With r2SCAN, we obtain for calcium difluoride (P4₂/mnm) a mass density of 2.73 g cm⁻³ and a cohesive energy Ec of 5.44 eV atom⁻¹. As measured, CaF2 (Fm-3m) has a cohesive energy of 1549 kJ/mol (atomization energy of the solid, per formula unit). As measured, CaF2 (cubic, Fm-3m) has a density of 3.18 g/cm³ (293 K).
Calculations on TaLa₃Sb₅ (P6₃/mcm) with r2SCAN yield a calculated energy band gap of 0.00 eV.